Simulation summary

- gas-phase dissociative ionization e⁻ + iPr-fmd → (CH3)2CHNCNCH(CH3)2 + H⁺ + 2 e⁻, parent molecule: the neutral radical of the N,N'-diisopropylformamidinato ligand: ωB97M-V//ωB97X-D3(BJ) (remark: not checked against measurements) thermochemical threshold at 0 K 14.90 eV
- gas-phase dissociative ionization e⁻ + FeCpCl → FeCp + Cl⁺ + 2 e⁻: ωB97M-V//ωB97X-D3(BJ) (remark: not checked against measurements; a ground state's spin is unsure) thermochemical threshold at 0 K 17.90 eV
- gas-phase reaction e + Co(CO)2(NO)(N2) → NO⁺ + Co(CO)2(N2) + 2e: ωB97M-V//ωB97X-D3(BJ) (remark: not checked against measurements; spin-contaminated) thermochemical threshold at 0 K 10.99 eV
- gas-phase dissociative ionization e⁻ + TiCl(NMe2) → Ti(NMe2)⁺ + Cl + 2 e⁻: PBE0-D3(BJ)//ωB97X-D3(BJ) (remark: not checked against measurements) thermochemical threshold at 0 K 10.97 eV
- gas-phase reaction e + GeH2(OH) → OH⁺ + GeH2 + 2e: ωB97M-V//ωB97X-D3(BJ) (remark: not checked against measurements) thermochemical threshold at 0 K 16.05 eV
- formation of F⁻ and neutral HfF3(py) by DEA to HfF4(py) in the gas phase, py: pyridine: B2GP-PLYP-D3(BJ)//ωB97X-D3(BJ) (remark: not checked against measurements) thermochemical threshold at 0 K 3.41 eV
- TaClBr + Cl⁻ channel of DEA to gaseous TaCl2Br: r2SCAN-D4//ωB97X-D3(BJ) (remark: not checked against measurements; a ground state's spin is unsure) thermochemical threshold at 0 K 1.24 eV
- gas-phase dissociative ionization e⁻ + InMe3(CO) → InMe3⁺ + CO + 2 e⁻: ωB97M-V//ωB97X-D3(BJ) (remark: not checked against measurements) thermochemical threshold at 0 K 8.23 eV
- gas-phase ion-pair formation e⁻ + WO2H(OiPr) → WO2H⁻ + OiPr⁺ (rearranged) + e⁻: ωB97M-V//ωB97X-D3(BJ) (remark: not checked against measurements; a ground state's spin is unsure; spin-contaminated) thermochemical threshold at 0 K 8.48 eV
- gas-phase ion-pair formation e⁻ + PH2(OtBu) → PH(OtBu)⁺ + H⁻ + e⁻: ωB97M-V//ωB97X-D3(BJ) (remark: not checked against measurements) thermochemical threshold at 0 K 9.77 eV
- the gas-phase dissociative ionization e⁻ + Zn(allyl)Me → ZnMe + allyl⁺ + 2 e⁻: ωB97M-V//ωB97X-D3(BJ) (remark: not checked against measurements) thermochemical threshold at 0 K 10.47 eV
- the gas-phase dissociative electron attachment e⁻ + CH3CHF2 → CH3CHF + F⁻, parent molecule: 1,1-difluoroethane: r2SCAN-D4//ωB97X-D3(BJ) (remark: not checked against measurements) thermochemical threshold at 0 K 1.72 eV
- gas-phase DEA reaction TaClBr4 + e⁻ → TaBr4⁻ + Cl: B2GP-PLYP-D3(BJ)//ωB97X-D3(BJ) (remark: not checked against measurements) thermochemical threshold at 0 K 1.69 eV
- non-resonant production of the fragment ion pair In⁻ + H2O⁺ by electron impact on gaseous In(OH2): ωB97M-V//ωB97X-D3(BJ) (remark: not checked against measurements; an atom's spin-orbit lowering may be too small) thermochemical threshold at 0 K 12.35 eV
- SnCl3(OH2) + Cl⁻ channel of DEA to gaseous SnCl4(OH2): r2SCAN-D4//ωB97X-D3(BJ) (remark: not checked against measurements) thermochemical threshold at 0 K -0.19 eV
- the gas-phase dissociative electron attachment e⁻ + AlH(NEtMe) → AlH + NEtMe⁻: r2SCAN-D4//ωB97X-D3(BJ) (remark: not checked against measurements) thermochemical threshold at 0 K 2.09 eV
- gas-phase electron-impact dissociative ionization e + SO2F2 → SOF2⁺ + O + 2e: B2GP-PLYP-D3(BJ)//ωB97X-D3(BJ) (remark: not checked against measurements) thermochemical threshold at 0 K 16.28 eV
- gas-phase dissociative electron attachment e⁻ + c-C4H2F4 → C4HF4⁻ (SMILES FC1(F)[C]=CC1(F)F) + H, parent molecule: 3,3,4,4-tetrafluorocyclobutene: PBE0-D3(BJ)//ωB97X-D3(BJ) (remark: not checked against measurements) thermochemical threshold at 0 K 2.34 eV
- gas-phase formation of the bare Ga⁺ ion via e⁻ + Ga(CF3) → Ga⁺ + CF3 + 2e⁻: PBE0-D3(BJ)//ωB97X-D3(BJ) (remark: not checked against measurements) thermochemical threshold at 0 K 8.67 eV
- dissociative electron attachment to gas-phase InF(OH)2 producing InF(OH)⁻ and OH: CCSD(T)//ωB97X-D3(BJ) (remark: not checked against measurements) thermochemical threshold at 0 K 0.71 eV
- gas-phase ion-pair formation e⁻ + AlCl(NMe2)2 → Al(NMe2)2⁺ + Cl⁻ + e⁻: ωB97M-V//ωB97X-D3(BJ) (remark: not checked against measurements) thermochemical threshold at 0 K 7.92 eV
- gas-phase dissociative ionization e⁻ + GeMeEt → GeEt⁺ + CH3 + 2 e⁻: r2SCAN-D4//ωB97X-D3(BJ) (remark: not checked against measurements) thermochemical threshold at 0 K 9.43 eV
- gas-phase DEA pathway from Co(OAc)2 to the fragment anion OAc⁻ and its neutral counterpart Co(OAc): B2GP-PLYP-D3(BJ)//ωB97X-D3(BJ) (remark: not checked against measurements; spin-contaminated; an electronic state is unsure) thermochemical threshold at 0 K 2.02 eV
- SO2Br + Br⁻ channel of DEA to gaseous SO2Br2: B2GP-PLYP-D3(BJ)//ωB97X-D3(BJ) (remark: not checked against measurements) thermochemical threshold at 0 K -1.46 eV
- gas-phase dissociative electron attachment e⁻ + Ni(dmap) → Ni + dmap⁻, dmap: 1-dimethylamino-2-propoxo: B2GP-PLYP-D3(BJ)//ωB97X-D3(BJ) (remark: not checked against measurements; the double hybrid and the other functionals disagree; spin-contaminated; an electronic state is unsure) thermochemical threshold at 0 K 0.90 eV
- gas-phase dissociative ionization e⁻ + InMe2(dmae) → InMe(dmae) + CH3⁺ + 2 e⁻, dmae: 2-dimethylaminoethoxo: ωB97M-V//ωB97X-D3(BJ) (remark: not checked against measurements) thermochemical threshold at 0 K 12.55 eV
- the gas-phase ion-pair formation e⁻ + WO2F → WOF⁺ + O⁻ + e⁻: ωB97M-V//ωB97X-D3(BJ) (remark: not checked against measurements) thermochemical threshold at 0 K 14.35 eV
- the gas-phase dissociative ionization e⁻ + YCl3(PH3) → YCl2(PH3)⁺ + Cl + 2 e⁻: B2GP-PLYP-D3(BJ)//ωB97X-D3(BJ) (remark: not checked against measurements) thermochemical threshold at 0 K 11.31 eV
- the gas-phase ion-pair formation e⁻ + BCl(NH2) → BCl⁺ + NH2⁻ + e⁻: CCSD(T)//ωB97X-D3(BJ) (remark: not checked against measurements) thermochemical threshold at 0 K 13.17 eV
- the gas-phase dissociative electron attachment e⁻ + SnMeF → SnF⁻ + CH3: CCSD(T)//ωB97X-D3(BJ) (remark: not checked against measurements) thermochemical threshold at 0 K 1.31 eV
- electron-impact ion-pair formation from gas-phase CCl2I giving CCl2⁺ and I⁻: PBE0-D3(BJ)//ωB97X-D3(BJ) (remark: not checked against measurements) thermochemical threshold at 0 K 7.87 eV
- gas-phase DEA pathway from InF(OH)2 to the fragment anion OH⁻ and its neutral counterpart InF(OH): CCSD(T)//ωB97X-D3(BJ) (remark: not checked against measurements) thermochemical threshold at 0 K 1.78 eV